{"compound": "4H polytype of SiC (P6₃mc) in which selenium occupies 1.56% of the carbon sites (7.6×10²⁰ dopants per cm³)", "system": "periodic array of neutral dopants, site beside 4 Si (hexagonal), at the undoped r2SCAN lattice, second-lowest competing form, moved to the site beside 4 Si (quasi-cubic), site symmetry m", "method": "DFT (r2SCAN)", "remark": "not checked against measurements", "energy relative to the preferred form with site symmetry m [eV]": 0.22, "mean nearest-neighbor distance of Se [Å]": 2.298, "shortest nearest-neighbor distance of Se [Å]": 2.240, "longest nearest-neighbor distance of Se [Å]": 2.468, "displacement of Se from the lattice site [Å]": 0.12}
{"compound": "4H polytype of SiC (P6₃mc) in which tellurium occupies 1.56% of the carbon sites (7.6×10²⁰ dopants per cm³)", "system": "periodic array of neutral dopants, site beside 4 Si (hexagonal), at the undoped r2SCAN lattice, second-lowest competing form, moved to the site beside 4 Si (quasi-cubic), site symmetry m", "method": "DFT (r2SCAN)", "remark": "not checked against measurements", "energy relative to the preferred form with site symmetry m [eV]": 0.22, "mean nearest-neighbor distance of Te [Å]": 2.391, "shortest nearest-neighbor distance of Te [Å]": 2.351, "longest nearest-neighbor distance of Te [Å]": 2.503, "displacement of Te from the lattice site [Å]": 0.16}
{"compound": "P-doped InGaZnO4 (R3m, 11.1% of In sites substituted, 1.4×10²¹ cm⁻³)", "system": "crystal with Ga and Zn in separate layers, periodic array of neutral dopants, at the undoped r2SCAN lattice, second-lowest competing form, site symmetry m", "method": "DFT (r2SCAN)", "remark": "not checked against measurements", "energy relative to the preferred form with site symmetry m [eV]": 0.22, "mean nearest-neighbor distance of P [Å]": 2.168, "shortest nearest-neighbor distance of P [Å]": 1.704, "longest nearest-neighbor distance of P [Å]": 2.635, "displacement of P from the lattice site [Å]": 0.32}
{"compound": "hexagonal GaN (P63mc) with F substituting for 6.25% of the N atoms (2.7×10²¹ cm⁻³)", "system": "periodic array of neutral dopants, at the undoped r2SCAN lattice, lowest competing form, site symmetry m", "method": "DFT (r2SCAN)", "remark": "not checked against measurements", "energy relative to the preferred form with site symmetry m [eV]": 0.17, "mean nearest-neighbor distance of F [Å]": 2.206, "shortest nearest-neighbor distance of F [Å]": 1.862, "longest nearest-neighbor distance of F [Å]": 2.686, "displacement of F from the lattice site [Å]": 1.03}